| Crystal | Method | Remark | Result |
|---|---|---|---|
| germanium–Al₀.₆₂₅Ga₀.₃₇₅As₀.₈₇₅Sb₀.₁₂₅ heterointerface, (110) orientation, at the in-plane lattice constant of GaAs | HSE06 + spin-orbit coupling | - | hole barrier from the first layer into the second 0.714 eV; calculated first layer's gap 0.711 eV; calculated second layer's gap 1.55 eV |
| Ge₁₋ₓSnₓ (x = 0.0625)–GaAs₁₋ₓSbₓ (x = 0.5) heterointerface, (110) orientation, at the in-plane lattice constant of In₀.₂Ga₀.₈As | HSE06 + spin-orbit coupling | - | hole barrier from the first layer into the second 0.115 eV; calculated first layer's gap 0.370 eV; calculated second layer's gap 0.845 eV |
| β-(InₓGa₁₋ₓ)₂O₃ (x = 0.125)–β-(AlₓGa₁₋ₓ)₂O₃ (x = 0.625) heterointerface, (010) orientation, at the in-plane lattice constant of β-Al₀.₅Ga₁.₅O₃ | a dielectric-dependent hybrid + spin-orbit coupling | this method failed a lab check: barrier for holes | hole barrier from the first layer into the second 0.0432 eV |
| β-Al0.5Ga1.5O3/β-Al1.5Ga0.5O3 on β-Al1.5Ga0.5O3(010) | a dielectric-dependent hybrid + spin-orbit coupling | this method failed a lab check: barrier for holes | hole barrier from the first layer into the second 0.240 eV |
| AlAs₁₋ₓSbₓ (x = 0.625)–zinc telluride heterointerface, (110) orientation, at the in-plane lattice constant of ZnTe | HSE06 + spin-orbit coupling | - | hole barrier from the first layer into the second 0.281 eV; calculated first layer's gap 1.47 eV; calculated second layer's gap 1.99 eV |
| In0.3125Ga0.6875As0.3125Sb0.6875/AlSb on GaSb(001) | HSE06 + spin-orbit coupling | - | hole barrier from the first layer into the second 0.333 eV; calculated second layer's gap 1.46 eV |
| GaP0.3125Sb0.6875/Ge0.875Sn0.125 on In0.35Ga0.65As(110) | HSE06 + spin-orbit coupling | - | hole barrier from the first layer into the second -0.165 eV; calculated first layer's gap 0.865 eV; calculated second layer's gap 0.115 eV |
| In0.125Ga0.875As0.625Sb0.375/Al0.5Ga0.5As0.375Sb0.625 on InP(001) | HSE06 + spin-orbit coupling | - | hole barrier from the first layer into the second 0.0600 eV; calculated first layer's gap 0.596 eV |
| silver tantalate–KₓNa₁₋ₓSbO₃ (x = 0.5) heterointerface, (001) orientation, at the in-plane lattice constant of SrZr₀.₂₅Ti₀.₇₅O₃ | a dielectric-dependent hybrid + spin-orbit coupling | - | hole barrier from the first layer into the second 0.978 eV; calculated first layer's gap 3.28 eV; calculated second layer's gap 2.21 eV |
| β-(AlₓGa₁₋ₓ)₂O₃ (x = 0.125)–β-(AlₓGa₁₋ₓ)₂O₃ (x = 0.75) heterointerface, (−201) orientation, at the in-plane lattice constant of β-AlGaO₃ | a dielectric-dependent hybrid + spin-orbit coupling | this method failed a lab check: barrier for holes | hole barrier from the first layer into the second 0.386 eV |
| NaSbO3/PbTiO3 on K0.5Na0.5NbO3(001) | a dielectric-dependent hybrid + spin-orbit coupling | - | hole barrier from the first layer into the second -1.80 eV; calculated first layer's gap 3.04 eV; calculated second layer's gap 2.46 eV |
| AlₓGa₁₋ₓN (x = 0.1875)–aluminum nitride heterointerface, (10−10) orientation, at the in-plane lattice constant of Al₀.₈₇₅Ga₀.₁₂₅N | HSE06 + spin-orbit coupling | this method failed a lab check: barrier for holes | hole barrier from the first layer into the second 0.749 eV |
| sodium tantalate–LaAlₓSc₁₋ₓO₃ (x = 0.25) heterointerface, (001) orientation, at the in-plane lattice constant of LaAl₀.₂₅Sc₀.₇₅O₃ | a dielectric-dependent hybrid + spin-orbit coupling | - | hole barrier from the first layer into the second -0.0387 eV; calculated first layer's gap 4.07 eV; calculated second layer's gap 6.28 eV |
| InₓGa₁₋ₓN (x = 0.25)–AlₓGa₁₋ₓN (x = 0.5625) heterointerface, (10−10) orientation, at the in-plane lattice constant of GaN | HSE06 + spin-orbit coupling | this method failed a lab check: barrier for holes | hole barrier from the first layer into the second 0.551 eV |
| β-Al₀.₂₅In₀.₅Ga₁.₂₅O₃–β-AlₓIn₁₋ₓGaO₃ (x = 0.75) heterointerface, (−201) orientation, at the in-plane lattice constant of β-Al₁.₂₅In₀.₅Ga₀.₂₅O₃ | a dielectric-dependent hybrid + spin-orbit coupling | this method failed a lab check: barrier for holes | hole barrier from the first layer into the second 0.260 eV |
| PbHf0.25Ge0.75O3/NaSbO3 on Ba0.5Sr0.5TiO3(001) | a dielectric-dependent hybrid + spin-orbit coupling | - | hole barrier from the first layer into the second 1.40 eV; calculated first layer's gap 3.01 eV; calculated second layer's gap 2.95 eV |
| sodium antimonate–sodium niobate heterointerface, (001) orientation, at the in-plane lattice constant of NdGaO₃ | a dielectric-dependent hybrid + spin-orbit coupling | - | hole barrier from the first layer into the second -0.665 eV; calculated first layer's gap 3.60 eV; calculated second layer's gap 3.54 eV |
| LaₓBi₁₋ₓScO₃ (x = 0.5)–KₓNa₁₋ₓSbO₃ (x = 0.5) heterointerface, (001) orientation, at the in-plane lattice constant of GdScO₃ | a dielectric-dependent hybrid + spin-orbit coupling | - | hole barrier from the first layer into the second 1.48 eV; calculated first layer's gap 3.79 eV; calculated second layer's gap 2.19 eV |
| Al0.0625Ga0.9375N/AlN on AlN(0001) | HSE06 + spin-orbit coupling | this method failed a lab check: barrier for holes | hole barrier from the first layer into the second 0.838 eV |
| germanium–MgS₁₋ₓSeₓ (x = 0.0625) heterointerface, (110) orientation, at the in-plane lattice constant of GaAs | HSE06 + spin-orbit coupling | - | hole barrier from the first layer into the second 3.15 eV; calculated first layer's gap 0.711 eV; calculated second layer's gap 4.34 eV |
| β-Al0.75Ga1.25O3/β-Al0.25Ga1.75O3 on β-Al0.25Ga1.75O3(−201) | a dielectric-dependent hybrid + spin-orbit coupling | this method failed a lab check: barrier for holes | hole barrier from the first layer into the second -0.104 eV |
| Cd₀.₂₅Mg₀.₇₅S₀.₈₁₂₅Se₀.₁₈₇₅–GaP₁₋ₓSbₓ (x = 0.3125) heterointerface, (110) orientation, at the in-plane lattice constant of Ge | HSE06 + spin-orbit coupling | - | hole barrier from the first layer into the second -2.15 eV; calculated first layer's gap 3.46 eV |
| In₀.₁₂₅Al₀.₃₇₅Ga₀.₅N–aluminum nitride heterointerface, (0001) orientation, at the in-plane lattice constant of AlN | HSE06 + spin-orbit coupling | this method failed a lab check: barrier for holes | hole barrier from the first layer into the second 0.909 eV |
| β-Al0.25In0.25Ga1.5O3/β-Al1.5In0.25Ga0.25O3 on β-Ga2O3(010) | a dielectric-dependent hybrid + spin-orbit coupling | this method failed a lab check: barrier for holes | hole barrier from the first layer into the second 0.201 eV |